[rev-vdW-DF2] solid C3H6Cl6Ge3 (SMILES [Cl][Ge]1([Cl])[CH2][Ge]([Cl])([Cl])[CH2][Ge]([Cl])([Cl])[CH2]1), molecular crystal, space group P-1, 2 formula units per primitive cell, hypothetical packing copied from the Si analogue: average Ge–Cl bond length = 2.172 angstrom, average Ge–C bond length = 1.954 angstrom, min. intermol. Cl-H dist. = 2.81 angstrom, shortest intermolecular Cl···Cl distance = 3.49 angstrom, min. intermol. Ge-Cl dist. = 4.10 angstrom